Simulation summary

* thermal ALD of NiSi on Ni/Si-terminated NiSi(111) from NiCp(NO), then SiH4, then H2, doses: 10 Pa for 2 s then 100 Pa for 10 s then 100 Pa for 10 s, with 5 s purges: a mean-field microkinetic model on RPBE//rev-vdW-DF2 (worse than guessing on published processes) (remark: this model missed its lab check; the model has no sink for the precursor's carbon, so any that stays limits growth; saturation is unsure, as dense layers rebuild the surface; self-limited growth, off the film's composition, with solid SiO2 favoured) net growth per cycle (GPC) of Ni at 300 °C 1.2 atoms/nm², net growth per cycle (GPC) of Si at 300 °C 0.69 atoms/nm²
* thermal ALD, film: NiSi2, starting surface: NiSi2(111), Si-terminated, pulse sequence: Ni(CH2CHCH2)2, Si3H8, doses: 10 Pa for 2 s then 100 Pa for 10 s, with 5 s purges: a mean-field microkinetic model on r2SCAN+rVV10//rev-vdW-DF2 (worse than guessing on published processes) (remark: this model missed its lab check; growth from the precursor alone may be false; the model has no sink for the precursor's carbon, so any that stays limits growth; saturation is unsure, as dense layers rebuild the surface; self-limited growth; the amount may depend on the film's assumed reach) net growth per cycle (GPC) of Ni at 200 °C 15 atoms/nm², net growth per cycle (GPC) of Si at 200 °C 24 atoms/nm²
* thermal ALD of Ni2Si on Ni-terminated δ-Ni2Si(100) (axes b < a < c) from NiCl2, then Si2Cl6, then H2, doses: 10 Pa for 2 s then 100 Pa for 10 s then 100 Pa for 10 s, with 5 s purges: a mean-field microkinetic model on RPBE//rev-vdW-DF2 (worse than guessing on published processes) (remark: this model missed its lab check; growth from the precursor alone may be false; self-limited growth, off the film's composition; not yet steady) net growth per cycle (GPC) of Ni at 100 °C 0.50 atoms/nm², net growth per cycle (GPC) of Si at 100 °C 0.00 atoms/nm²